Computed values

HSEsol+SOC gives a monoclinic Hf2CoSn(010) slab (P21/m, #11) (slab thickness = 3.6 Å) a theoretical energy gap of 0.00 eV.